First-principles data

unimolecular rate theory on CCSD(T)//PBE0-D3(BJ) gives gaseous CH3CH2NH2 (10 Pa partial pressure, N₂ buffer gas at 100 Pa) (remark: the same calculation in ωB97M-V missed its lab check on main-group rates) a decadic logarithm of the overall unimolecular decomposition rate by single-step reactions, in s⁻¹, at 100 °C of -26.8, a decadic logarithm of the overall unimolecular decomposition rate by single-step reactions, in s⁻¹, at 200 °C of -18.2, a decadic logarithm of the overall unimolecular decomposition rate by single-step reactions, in s⁻¹, at 300 °C of -12.3, a decadic logarithm of the overall unimolecular decomposition rate by single-step reactions, in s⁻¹, at 400 °C of -8.0 and a temperature for a total one-step unimolecular decomposition rate of 0.01 s⁻¹ of 625 °C.